Within r²SCAN+rVV10, the removal of one surface atom as GaF3(g) on GaN(10-10) slab, initially bare, with F surface coverage of 6.1 atoms per square nanometre (0.99 nm^2 surface supercell) (remark: not checked against measurements; a rebuilt layer, which a real surface needn't reach; an upper bound) is found to have a minimum removal energy over the sites sampled, any ligands coming from the surface of 3.93 eV. Within HSE06//r²SCAN+rVV10, the removal of one surface atom as H2O(g) on hydroxylated monoclinic HfO2(-111), with 2.3 terminal OH and 2.3 bridging OH per nm², after adsorbing 3.1 HF per nm² (1.31 nm² cell) (remark: not checked against measurements; an upper bound) is found to have a minimum removal energy over the sites sampled, any ligands coming from the surface of 0.84 eV. Within rev-vdW-DF2//r²SCAN+rVV10, the removal of one surface atom as SiCl4(g) on Si(110), with one H on each top Si atom, after replacing 7.2 H per nm² by Cl (1.25 nm² cell) (remark: not checked against measurements; an upper bound) is found to have a minimum removal energy over the sites sampled, any ligands coming from the surface of 3.79 eV. The removal of one surface atom as Cu(g) on initially bare Cu(110), after adsorbing 2.8 N per nm² (0.72 nm² cell) was studied in RPBE//r²SCAN+rVV10 (remark: not checked against measurements; an upper bound), where its minimum removal energy over the sites sampled, any ligands coming from the surface equals 3.33 eV. Within rev-vdW-DF2//r²SCAN+rVV10, the removal of one surface atom as AlF(g) on bare Al(110) following fluorine adsorption, 17.8 × 10¹⁴ cm⁻² F added (0.90 nm^2 surface supercell) (remark: not checked against measurements; a rebuilt layer, which a real surface needn't reach; an upper bound) is found to have a minimum removal energy over the sites sampled, any ligands coming from the surface of 3.26 eV. Within r²SCAN+rVV10, the removal of one surface atom as TiCl2(g) on TiN(100), bare before modification, with each of 5.6 N per nm² replaced by 3 Cl (0.71 nm^2 surface supercell) (remark: not checked against measurements; a rebuilt layer, which a real surface needn't reach; an upper bound) is found to have a minimum removal energy over the sites sampled, any ligands coming from the surface of 3.15 eV. The removal of one surface atom as SiF4(g) on α-quartz SiO<sub>2</sub>(0001) with 9.7 OH per nm² before adsorption, all in geminal Si(OH)2 pairs, after taking up 4.2 HF per nm² (1.44 nm^2 surface supercell) was studied in rev-vdW-DF2//r²SCAN+rVV10 (remark: not checked against measurements; a rebuilt layer, which a real surface needn't reach; an upper bound), where its minimum removal energy over the sites sampled, any ligands coming from the surface equals 3.16 eV. The removal of one surface atom as SiCl(g) on Si<sub>0.5</sub>Ge<sub>0.5</sub>(100)-(2×1), with one H on each dimer atom, after replacing 4.9 H per nm² by Cl (1.23 nm^2 surface supercell) was studied in rev-vdW-DF2//r²SCAN+rVV10 (remark: not checked against measurements; an upper bound; one random arrangement of the alloy), where its minimum removal energy over the sites sampled, any ligands coming from the surface equals 4.97 eV. The removal of one surface atom as CH4(g) on H/diamond(100), coverage 15.8 H nm⁻², adsorbed on the clean 2×1 reconstruction with symmetric dimers (1.01 nm^2 surface supercell) was studied in RPBE//r²SCAN+rVV10 (remark: not checked against measurements; an upper bound; r2SCAN+rVV10's magnetism here may be an artefact), where its minimum removal energy over the sites sampled, any ligands coming from the surface equals 7.75 eV. Within r²SCAN+rVV10, the removal of one surface atom as H2O(g) on initially bare MgO(100), after adsorbing 8.5 HCl per nm² (1.41 nm² cell) (remark: not checked against measurements; a rebuilt layer, which a real surface needn't reach; an upper bound) is found to have a minimum removal energy over the sites sampled, any ligands coming from the surface of 2.27 eV. The removal of one surface atom as MoO3(g) on monolayer MoS2, after replacing 8.6 S per nm² by 2 O each (1.40 nm² cell) was studied in RPBE//r²SCAN+rVV10 (remark: not checked against measurements; a rebuilt layer, which a real surface needn't reach; an upper bound), where its minimum removal energy over the sites sampled, any ligands coming from the surface equals 2.40 eV. Within RPBE//r²SCAN+rVV10, the removal of one surface atom as Ru(g) on bare Ru(10-10) following oxygen adsorption, 4.4 × 10¹⁴ cm⁻² O added (0.92 nm^2 surface supercell) (remark: not checked against measurements; an upper bound; r2SCAN+rVV10's magnetism here may be an artefact) is found to have a minimum removal energy over the sites sampled, any ligands coming from the surface of 6.57 eV. Within rev-vdW-DF2//r²SCAN+rVV10, the removal of one surface atom as NiCl2(g) on initially bare NiAl(110), after adsorbing 17.3 Cl per nm² (0.92 nm² cell) (remark: not checked against measurements; a rebuilt layer, which a real surface needn't reach; an upper bound) is found to have a minimum removal energy over the sites sampled, any ligands coming from the surface of 3.23 eV. Within HSE06//r²SCAN+rVV10, the removal of one surface atom as NH3(g) on AlN(10-10) slab, initially bare, with H surface coverage of 13.0 atoms per square nanometre (0.93 nm^2 surface supercell) (remark: not checked against measurements; an upper bound) is found to have a minimum removal energy over the sites sampled, any ligands coming from the surface of 5.67 eV. The removal of one surface atom as H2O(g) on initially bare α-Al<sub>2</sub>O<sub>3</sub>(0001) slab carrying 5.1 adsorbed HF per nm² (1.37 nm^2 surface supercell) was studied in r²SCAN+rVV10 (remark: not checked against measurements; a rebuilt layer, which a real surface needn't reach; an upper bound), where its minimum removal energy over the sites sampled, any ligands coming from the surface equals 2.86 eV. The removal of one surface atom as GaBr3(g) on initially clean amorphous InGaZnO<sub>4</sub> after adsorption of 6.0 HBr/nm² (1.16 nm^2 surface supercell) was studied in HSE06//r²SCAN+rVV10 (remark: not checked against measurements; a rebuilt layer, which a real surface needn't reach; an upper bound; one patch of a glass that a learned potential made), where its minimum removal energy over the sites sampled, any ligands coming from the surface equals 2.66 eV. The removal of one surface atom as H2O(g) on reconstructed, initially clean β-Ga<sub>2</sub>O<sub>3</sub>(010) surface with 7.3 adsorbed H atoms per nm² (1.37 nm^2 surface supercell) was studied in HSE06//r²SCAN+rVV10 (remark: not checked against measurements; a rebuilt layer, which a real surface needn't reach; an upper bound), where its minimum removal energy over the sites sampled, any ligands coming from the surface equals 1.81 eV. The removal of one surface atom as W(g) on bare W(110) following fluorine adsorption, 4.7 × 10¹⁴ cm⁻² F added (0.85 nm^2 surface supercell) was studied in RPBE//r²SCAN+rVV10 (remark: not checked against measurements; an upper bound), where its minimum removal energy over the sites sampled, any ligands coming from the surface equals 7.74 eV. The removal of one surface atom as Ge(g) on O adsorbed on clean Ge(100)-p(2×2) with tilted dimers, 18.8 atoms/nm² (1.28 nm^2 surface supercell) was studied in r²SCAN+rVV10 (remark: not checked against measurements; a rebuilt layer, which a real surface needn't reach; an upper bound), where its minimum removal energy over the sites sampled, any ligands coming from the surface equals 4.19 eV. The removal of one surface atom as InBr3(g) on initially bare C-type (bixbyite) In<sub>2</sub>O<sub>3</sub>(111) after HBr adsorption to a surface coverage of 3.4 per square nanometer (1.78 nm^2 surface supercell) was studied in RPBE//r²SCAN+rVV10 (remark: not checked against measurements; an upper bound), where its minimum removal energy over the sites sampled, any ligands coming from the surface equals 2.51 eV. The removal of one surface atom as YF3(g) on initially bare bixbyite Y2O3(111), after adsorbing 4.6 HF per nm² (1.94 nm² cell) was studied in RPBE//r²SCAN+rVV10 (remark: not checked against measurements; a rebuilt layer, which a real surface needn't reach; an upper bound), where its minimum removal energy over the sites sampled, any ligands coming from the surface equals 4.50 eV. The removal of one surface atom as NH3(g) on β-Si<sub>3</sub>N<sub>4</sub>(0001) precovered with 6.0 F nm⁻² and 6.0 NH nm⁻², with a further 4.0 HF nm⁻² adsorbed (1.50 nm^2 surface supercell) was studied in RPBE//r²SCAN+rVV10 (remark: not checked against measurements; a rebuilt layer, which a real surface needn't reach; an upper bound), where its minimum removal energy over the sites sampled, any ligands coming from the surface equals 1.09 eV. The removal of one surface atom as Mo(g) on clean (100) surface of molybdenum (0.79 nm^2 surface supercell) was studied in rev-vdW-DF2//r²SCAN+rVV10 (remark: not checked against measurements; an upper bound; r2SCAN+rVV10's magnetism here may be an artefact), where its minimum removal energy over the sites sampled, any ligands coming from the surface equals 7.12 eV. Within rev-vdW-DF2//r²SCAN+rVV10, the removal of one surface atom as ZnF2(g) on hydroxylated wurtzite ZnO(0001) (5.6 bridging OH nm⁻²) after F substitution of 1.8 OH nm⁻² (1.08 nm^2 surface supercell) (remark: not checked against measurements; an upper bound; the polar slab has an unscreened field) is found to have a minimum removal energy over the sites sampled, any ligands coming from the surface of 3.95 eV.